DFT results

SrY2GeN4 in Cmcm by r2SCAN+SOC → SOC-induced valence-band spin splitting 0.00 meV, coefficient α of the SOC-induced valence-band spin splitting 0.00 eV Å, conduction-band spin splitting 0.00 meV, conduction band spin splitting parameter αc 0.00 eV Å
As1 Cl6 Cu1 K2 in C2, No. 5 by r2SCAN+SOC → SOC-induced valence-band spin splitting 5 meV, coefficient α of the SOC-induced valence-band spin splitting 0.12 eV Å, conduction-band spin splitting 0.00 meV
C₁₂H₂₆O₂ in P2₁/c, No. 14 by r2SCAN+SOC → SOC-induced valence-band spin splitting 0.00 meV, coefficient α of the SOC-induced valence-band spin splitting 0.00 eV Å, conduction-band spin splitting 0.00 meV, conduction band spin splitting parameter αc 0.00 eV Å
TlSb(SO4)2 in P-3 by r2SCAN+SOC → SOC-induced valence-band spin splitting 0.00 meV, coefficient α of the SOC-induced valence-band spin splitting 0.00 eV Å, conduction-band spin splitting 0.00 meV, conduction band spin splitting parameter αc 0.00 eV Å
C8H17NO2 in P21 by r2SCAN+SOC → SOC-induced valence-band spin splitting 8 meV, conduction-band spin splitting 0.00 meV
K2 Sc2 Te6 Zr1 in C2/m, No. 12 by r2SCAN+SOC → SOC-induced valence-band spin splitting 0.00 meV, coefficient α of the SOC-induced valence-band spin splitting 0.00 eV Å, conduction-band spin splitting 0.00 meV, conduction band spin splitting parameter αc 0.00 eV Å
Tl2PbHgCl4 in C2/m by r2SCAN+SOC → SOC-induced valence-band spin splitting 0.00 meV, coefficient α of the SOC-induced valence-band spin splitting 0.00 eV Å, conduction-band spin splitting 0.00 meV, conduction band spin splitting parameter αc 0.00 eV Å
Bi2ZnF12 in P-1 by r2SCAN+SOC → SOC-induced valence-band spin splitting 0.00 meV, coefficient α of the SOC-induced valence-band spin splitting 0.00 eV Å, conduction-band spin splitting 0.00 meV, conduction band spin splitting parameter αc 0.00 eV Å
S3 Sn1 Sr1 in Pnma, No. 62 by r2SCAN+SOC → SOC-induced valence-band spin splitting 0.00 meV, coefficient α of the SOC-induced valence-band spin splitting 0.00 eV Å, conduction-band spin splitting 0.00 meV, conduction band spin splitting parameter αc 0.00 eV Å
Ba2MgGe2O7 in P-421m by r2SCAN+SOC → SOC-induced valence-band spin splitting 11 meV, conduction-band spin splitting 0.00 meV
Ag3 Cl2 F1 in I4/mmm, No. 139 by r2SCAN+SOC → SOC-induced valence-band spin splitting 0.00 meV, coefficient α of the SOC-induced valence-band spin splitting 0.00 eV Å, conduction-band spin splitting 0.00 meV, conduction band spin splitting parameter αc 0.00 eV Å
Ag2 Cl3 Rb1 in Immm, No. 71 by r2SCAN+SOC → SOC-induced valence-band spin splitting 0.00 meV, coefficient α of the SOC-induced valence-band spin splitting 0.00 eV Å, conduction-band spin splitting 0.00 meV, conduction band spin splitting parameter αc 0.00 eV Å
Ca2CeThP4 in P2/m by r2SCAN+SOC → SOC-induced valence-band spin splitting 0.00 meV, coefficient α of the SOC-induced valence-band spin splitting 0.00 eV Å, conduction-band spin splitting 0.00 meV, conduction band spin splitting parameter αc 0.00 eV Å
Cl8 Ir1 Na2 Tl1 in P2/m, No. 10 by r2SCAN+SOC → SOC-induced valence-band spin splitting 0.00 meV, coefficient α of the SOC-induced valence-band spin splitting 0.00 eV Å, conduction-band spin splitting 0.00 meV, conduction band spin splitting parameter αc 0.00 eV Å
C12H20Cl2N2O2Pd in P21 by r2SCAN+SOC → SOC-induced valence-band spin splitting 10 meV, coefficient α of the SOC-induced valence-band spin splitting 0.10 eV Å, conduction-band spin splitting 3 meV
Ca2 Cd1 Cs3 F9 in P-3m1, No. 164 by r2SCAN+SOC → SOC-induced valence-band spin splitting 0.00 meV, coefficient α of the SOC-induced valence-band spin splitting 0.00 eV Å, conduction-band spin splitting 0.00 meV, conduction band spin splitting parameter αc 0.00 eV Å